DFT results

crystal, symmetry, case, functional, density of electronic states g(E) within roughly 0.4 eV on either side of the Fermi level [states/eV per atom]
ordered AgSn0.5Ge0.5SiP3, No. 1, "P1-ordered, unlike-pair fraction 71%", r2SCAN-L, 0.104
Ta2InSe2S2, Imm2, -, DFT-r2SCAN, 0.409